Within DD-PBE0 on HSE06 geometries, the H-Ge pair (H_i–Ge_Si) in 4H-silicon carbide (space group P63mc) (4H polytype, charge 0, spin 1/2, on the quasi-cubic site of Si, about Cs symmetry, nucleus: Si with 4 C at 1.87 to 1.89 Å, 3.97 Å from the atom with the most spin, mean of 2 alike) (remark: this charge is never the stable one) is found to have a net spin within the atom's Voronoi cell of 0.016 electrons.
Within PBEsol on HSE06 geometries, Pt on Si's site next to interstitial C in diamond cubic Si (space group Fd-3m) (charge -1, spin 1/2, about Cs symmetry, nucleus: Si with 4 Si at 2.34 to 2.36 Å, 5.27 Å from the atom with the most spin, mean of 2 alike) (remark: another electronic state than HSE06's) is found to have a net spin within the atom's Voronoi cell of 0.005 electrons.
Within DD-PBE0 on HSE06 geometries, substitutional Fe on the Si site in β-silicon nitride (charge -1, spin 5/2, about Cs symmetry, nucleus: Si with 4 N at 1.68 to 1.75 Å, 3.05 Å from the atom with the most spin, mean of 2 alike) is found to have a net spin within the atom's Voronoi cell of 0.014 electrons.
Within PBEsol on HSE06 geometries, C on O's site next to interstitial Cu in alpha-quartz SiO2 (space group P3221) (charge +1, spin 1, about C1 symmetry, nucleus: Si with 3 O at 1.60 to 1.68 Å and 1 C at 1.79 Å, 1.79 Å from the atom with the most spin) (remark: the ground state is unsure) is found to have a net spin within the atom's Voronoi cell of 0.033 electrons.